Simulation summary

Formula; Case; Functional; Remark; Result
amorphous gallium-zinc oxide (2:1 Ga:Zn); "Ga atom (bonded to 4 O; 3.56 Å from the defect) at an O vacancy holding one H (charge -1; as H on metal; the missing O was bonded to 3 Ga; nearest metals Ga at 1.4 Å, Ga at 1.6 Å, Ga at 2.2 Å, Ga at 3.4 Å and Zn at 3.4 Å)"; HSE06 on r²SCAN geometries; "such values missed their lab check; a learned potential made the glass; metals trap two of the electrons, and in HSE06 such forms are almost never as stable as charge +1"; C_Q(⁷¹Ga) -9.3 MHz
a-InGaZnO4 (cooling rate 3 K/ps); "Ga atom (with a share of the trapped electrons; neighbours O at 1.84, 1.86 and 1.92 Å; nearest metal In at 2.63 Å; 1.71 Å from the defect) at an O vacancy holding one H (charge -1; as H on metal; the missing O was bonded to 2 In, 1 Ga and 1 Zn; nearest metals Zn at 1.7 Å, Ga at 1.7 Å, In at 2.0 Å, In at 2.3 Å and Zn at 3.2 Å)"; DFT (r2SCAN); "such values missed their lab check; a learned potential made the glass; it may ionize in a larger cell; metals trap two of the electrons, and in HSE06 such forms are almost never as stable as charge +1"; "C_Q(⁷¹Ga) 13.6 MHz; electric field gradient asymmetry parameter 0.43"
amorphous 1:2:1 indium-gallium-zinc oxide; Ga atom (bonded to 4 O at 1.80 to 1.88 Å), defect-free, melt-quenched sample 4; DFT (r2SCAN); "such values missed their lab check; a learned potential made the glass"; "C_Q(⁷¹Ga) -21.9 MHz; electric field gradient asymmetry parameter 0.24"
amorphous indium-gallium oxide (1:5 In:Ga); "Ga atom (bonded to 5 O; 2.27 Å from the defect) at interstitial H (charge -1; as a hydroxyl; nearest metals Ga at 2.3 Å, Ga at 2.4 Å, In at 2.6 Å, Ga at 2.8 Å and Ga at 3.0 Å)"; HSE06 on r²SCAN geometries; "such values missed their lab check; a learned potential made the glass; metals trap two of the electrons, and in HSE06 such forms are almost never as stable as charge +1"; C_Q(⁷¹Ga) -31.6 MHz
amorphous In-Ga-Zn oxide (In:Ga:Zn = 1:1:2); "Ga atom (bonded to 4 O; 3.82 Å from the defect) at interstitial H (charge +1; as a hydroxyl; nearest metals Zn at 2.3 Å, In at 2.5 Å, Zn at 2.6 Å, In at 2.7 Å and Zn at 3.2 Å)"; HSE06 on r²SCAN geometries; "such values missed their lab check; a learned potential made the glass"; C_Q(⁷¹Ga) -18.9 MHz
amorphous 1:3:2 indium-gallium-zinc oxide; "Ga atom (bonded to 4 O; 3.23 Å from the defect) at interstitial H (charge -1; as H on metal; nearest metals Zn at 1.6 Å, In at 2.1 Å, Ga at 2.4 Å, Ga at 3.1 Å and Ga at 3.2 Å)"; HSE06 on r²SCAN geometries; "such values missed their lab check; a learned potential made the glass; usually not the lowest form at this charge; includes a lasting rearrangement of the glass"; C_Q(⁷¹Ga) 19.4 MHz
glassy Ga2O3; "Ga atom (bonded to 5 O; to 4 O without the defect; 2.32 Å from the defect) at interstitial H (charge +1; as a hydroxyl; nearest metals Ga at 2.3 Å, Ga at 2.3 Å, Ga at 2.8 Å, Ga at 2.8 Å and Ga at 3.2 Å)"; DFT (r2SCAN); "such values missed their lab check; a learned potential made the glass"; "C_Q(⁷¹Ga) -22.1 MHz; electric field gradient asymmetry parameter 0.57"
amorphous 4:2:3 indium-gallium-zinc oxide; Ga atom (bonded to 4 O at 1.83 to 1.89 Å), defect-free, melt-quenched sample 2; DFT (r2SCAN); "such values missed their lab check; a learned potential made the glass"; "C_Q(⁷¹Ga) -15.4 MHz; electric field gradient asymmetry parameter 0.55"
amorphous gallium-zinc oxide (5:1 Ga:Zn); "Ga atom (bonded to 4 O; 3.49 Å from the defect) at interstitial H (charge +1; as a hydroxyl; nearest metals Zn at 2.4 Å, Ga at 2.6 Å, Ga at 2.6 Å, Zn at 2.8 Å and Zn at 2.8 Å)"; HSE06 on r²SCAN geometries; "such values missed their lab check; a learned potential made the glass"; C_Q(⁷¹Ga) 7.8 MHz
amorphous 1:3:6 indium-gallium-zinc oxide; "Ga atom (bonded to 4 O; to 5 O without the defect; 3.79 Å from the defect) at an O vacancy (charge +2; the missing O was bonded to 1 Ga and 2 Zn; nearest metals Ga at 1.8 Å, Zn at 2.6 Å, Zn at 3.0 Å, Zn at 3.3 Å and Zn at 3.5 Å)"; HSE06 on r²SCAN geometries; "such values missed their lab check; a learned potential made the glass; includes a lasting rearrangement of the glass"; C_Q(⁷¹Ga) 17.9 MHz
amorphous In-Ga-Zn oxide (In:Ga:Zn = 1:4:1); "Ga atom (bonded to 5 O; 3.65 Å from the defect) at an O vacancy holding one H (charge -1; as H on metal; the missing O was bonded to 1 In and 2 Ga; nearest metals Ga at 1.5 Å, In at 1.6 Å, Ga at 2.3 Å, Ga at 3.3 Å and Zn at 3.6 Å)"; LAK on r²SCAN geometries; "such values missed their lab check; a learned potential made the glass; metals trap two of the electrons, and in HSE06 such forms are almost never as stable as charge +1"; C_Q(⁷¹Ga) 23.6 MHz
amorphous 2:1:1 indium-gallium-zinc oxide; "Ga atom (bonded to 4 O; 2.82 Å from the defect) at interstitial H (charge +1; as a hydroxyl; nearest metals Zn at 2.3 Å, Zn at 2.3 Å, In at 2.6 Å, Ga at 2.8 Å and In at 3.0 Å)"; HSE06 on r²SCAN geometries; "such values missed their lab check; a learned potential made the glass"; C_Q(⁷¹Ga) -7.4 MHz
amorphous indium-gallium oxide (3:1 In:Ga); "Ga atom (bonded to 4 O; 3.91 Å from the defect) at interstitial H (charge -1; as H on metal; nearest metals In at 1.8 Å, In at 1.9 Å, Ga at 3.1 Å, In at 3.2 Å and In at 3.4 Å)"; LAK on r²SCAN geometries; "such values missed their lab check; a learned potential made the glass; usually not the lowest form at this charge; includes a lasting rearrangement of the glass"; C_Q(⁷¹Ga) 17.7 MHz
amorphous In-Ga-Zn oxide (In:Ga:Zn = 1:1:4); "Ga atom (bonded to 4 O; 3.89 Å from the defect) at an O vacancy (charge 0; the missing O was bonded to 1 In, 1 Ga and 1 Zn; nearest metals In at 1.9 Å, Zn at 2.0 Å, Ga at 2.0 Å, Zn at 3.2 Å and Zn at 3.3 Å)"; DFT (r2SCAN); "such values missed their lab check; a learned potential made the glass; it may ionize in a larger cell"; "C_Q(⁷¹Ga) 12.9 MHz; electric field gradient asymmetry parameter 0.83"
amorphous 2:2:1 indium-gallium-zinc oxide; "Ga atom (bonded to 4 O; 2.32 Å from the defect) at interstitial H (charge -1; as a hydroxyl; nearest metals Ga at 2.3 Å, In at 2.4 Å, In at 2.4 Å, Zn at 2.5 Å and Ga at 2.5 Å)"; HSE06 on r²SCAN geometries; "such values missed their lab check; a learned potential made the glass; it may ionize in a larger cell; metals trap two of the electrons, and in HSE06 such forms are almost never as stable as charge +1"; C_Q(⁷¹Ga) 17.6 MHz
amorphous indium-gallium oxide (2:1 In:Ga); Ga atom (bonded to 6 O at 1.90 to 2.14 Å), defect-free, melt-quenched sample 2; HSE06 on r²SCAN geometries; "such values missed their lab check; a learned potential made the glass"; C_Q(⁷¹Ga) 23.8 MHz
amorphous In-Ga-Zn oxide (In:Ga:Zn = 4:1:1); "Ga atom (with a share of the trapped electrons; neighbours O at 1.88, 1.88 and 1.90 Å; nearest metal In at 2.77 Å; 1.32 Å from the defect) at an O vacancy (charge 0; the missing O was bonded to 2 In, 1 Ga and 1 Zn; nearest metals Ga at 1.3 Å, In at 2.0 Å, In at 2.4 Å, Zn at 2.5 Å and In at 3.5 Å)"; HSE06 on r²SCAN geometries; "such values missed their lab check; a learned potential made the glass"; "C_Q(⁷¹Ga) -11.7 MHz; electric field gradient asymmetry parameter 0.52"
amorphous gallium-zinc oxide (1:2 Ga:Zn); "Ga atom (bonded to 4 O; 3.69 Å from the defect) at interstitial H (charge +1; as a hydroxyl; nearest metals Ga at 2.4 Å, Zn at 2.5 Å, Zn at 2.6 Å, Ga at 2.8 Å and Zn at 3.1 Å)"; HSE06 on r²SCAN geometries; "such values missed their lab check; a learned potential made the glass"; C_Q(⁷¹Ga) 18.4 MHz
amorphous In-Ga-Zn oxide (In:Ga:Zn = 3:1:2); "Ga atom (bonded to 4 O; 3.91 Å from the defect) at interstitial H (charge +1; as a hydroxyl; nearest metals Zn at 2.3 Å, Zn at 2.4 Å, In at 2.6 Å, In at 2.6 Å and In at 2.8 Å)"; HSE06 on r²SCAN geometries; "such values missed their lab check; a learned potential made the glass"; C_Q(⁷¹Ga) -20.1 MHz